Calculated properties

K-Au-Sn compound KAu₄Sn₂ [I4/mcm, tetragonal], substitutional rubidium impurity at the potassium site, 1 in 4 by PBE (remark: doubtful) => substitution energy 0.1 eV
lithium zinc phosphide [F-43m, cubic], substitutional lead impurity at the lithium site, 1 in 16 by LDA => substitution energy 5.0 eV
Ga-Al compound GaAl₇ [Cmmm, orthorhombic], substitutional tin impurity at the gallium site, 1 in 4 by PBE (remark: doubtful: it includes the strain energy of another functional's geometry) => substitution energy 0.6 eV
rutile GeO2 [P42/mnm], Bi substituting for Ge, 1 in 8 by PBEsol (remark: doubtful) => substitution energy 4.2 eV